Calculations on WAs (space group P4/nmm) with DFT (r2SCAN) yield a density of states within about 0.2 eV of the Fermi level of 0.456 states/eV per atom and a mean Fermi velocity of 6.516 10⁵ m/s. With hybrid DFT (HSE06), we obtain for Ta2W3Nb2 (space group R-3m) a volume of 16.8 Å³/atom.